r²SCAN gives TaNiCo$_{4}$ (F-43m) a cell volume per atom of 11.9 A^3/atom. v2-sregTM gives Fe$_{2}$Pd$_{4}$CuPt (Cmmm) (at p = 12 GPa) a magnetic moment of 0.96 μ_B/atom. vdW-DF2 predicts that Cu2HgGeS2Te2 (C2) (+2% biaxial strain in the (010) plane) has a min. optical phonon freq. at Γ (imag. as negative) of 31.99 1/cm. GGA-PBEsol predicts that PdNi$_{2}$Zn (P4/mmm) has a C13 of 159.6 GPa, a C33 of 242.7 GPa, a C44 of 101.6 GPa, a highest spin magnetic moment among all atomic sites of 0.534 Bohr magnetons, a ν$_{VRH}$ of 0.341 and a longitudinal sound speed in the polycrystalline material of 5.317 km s⁻¹.